DFT results

compound, space group, system, method, remark, result
Ag2ZnSiTe4, I-4, "Sb substituting for Si, 20% Sb", r²SCAN+rVV10, -, net spin moment of the cell 0.991 μB; largest spin moment on one atom 0.113 μB
Ca3NbN3, Cmcm, "point defect V_Ca^{0} (5-fold site), 28-atom host supercell", DFT (PBEsol), "doubtful: the moment doesn't fit the electron count, so bands are partly filled on this k-mesh", net spin moment of the cell 0.667 μB; largest spin moment on one atom 0.083 μB
Al7P3As4, P1, "point defect V_Al^{0} (site 6 of 7), 28-atom host supercell", PBEsol+SOC, "doubtful: the moment doesn't fit the electron count, so bands are partly filled on this k-mesh", "net spin moment of the cell 1.341 μB; largest spin moment on one atom 0.225 μB; largest orbital moment on one atom, in size 0.004 μB"
K5CoSeO2, P4/mmm, "point defect V_Co^{0}, 36-atom host supercell", DFT (r2SCAN), -, net spin moment of the cell 7 μB; largest spin moment on one atom 1.958 μB
Bi2WO6, P42/mnm, "point defect H_i^{0}, 36-atom host supercell", DFT (PBEsol), -, net spin moment of the cell 1 μB; largest spin moment on one atom 0.595 μB
Cu2CrS4, -, "neutral Cu-on-S antisite in a sheet, 28-atom cell", vdW-DF2, -, net spin moment of the cell 1 μB; largest spin moment on one atom 0.516 μB
Cs3Bi2Br9 perovskite, -, "point defect Te_Br (next to 2 Bi), sublattice concentration 1/18", WC, -, net spin moment of the cell 1 μB; largest spin moment on one atom 0.762 μB
tetragonal BaWO4, -, "point defect Fe_W, sublattice concentration 1/4", DFT (r2SCAN), -, net spin moment of the cell 2 μB; largest spin moment on one atom 1.350 μB